Formula	Case	Functional	Remark	Result
Ga vacancy near the interface of amorphous SiO2 on amorphous InGaZnO4 (model 2)	2.4 Å deep in a-InGaZnO4, measured from interface 1	TASK	one site in one model; the defect moves or rebonds away from this site; includes a wider rearrangement of the stack; the same calculation in HSE06 missed its lab check	transition level above valence band of amorphous InGaZnO4 (+1/-1) 1.22 eV; transition level above valence band of amorphous InGaZnO4 (-1/-3) 1.10 eV
an O vacancy with added N near the interface of amorphous Al2O3 on amorphous InGaZnO4	5.1 Å into the amorphous Al2O3 from interface 2	HSE06	one site in one model; a metastable level; includes a wider rearrangement of the stack; an unsure charge correction; this method missed its lab check	transition level above valence band of amorphous InGaZnO4 (+4/+3) 1.80 eV